We ran RPBE on Pb at the Σ5 (210)[001] symmetric tilt grain boundary in bcc Mo (one solute atom per 0.89 nm²) (remark: the same calculation in r2SCAN missed its lab check) and found that its segregation energy from a substitutional site in bulk Mo (negative if bound) (most stable site) is -1.42 eV.